Task: estimate the DFT (r2SCAN) result for Ga2BN2P in #44 (+1% uniaxial strain along [001]) (remark: without LO-TO splitting).
Answer: top optical phonon 809 cm⁻¹

Task: estimate the hybrid DFT (HSE06) result for BaMg2Cu2 in #139 (+1.5% uniaxial strain along [001], other dimensions held).
Answer: density of states within about 0.2 eV of the Fermi level 0.462 states/eV per atom, energy relative to the unstrained cell 0.786 meV/atom and uniaxial stress, positive in tension 0.728 GPa

Q: What does Stillinger-Weber (force field) give for Cd4SSeTe2 in #160 (+1% biaxial strain in the (0001) plane, other dimensions held)?
A: The lowest optical phonon at the zone centre (negative if imaginary) is 41.65 cm⁻¹.

Task: estimate the DFT-LDA result for SrCu2SiAs in I4mm.
Answer: volume 16.9 Å³ per atom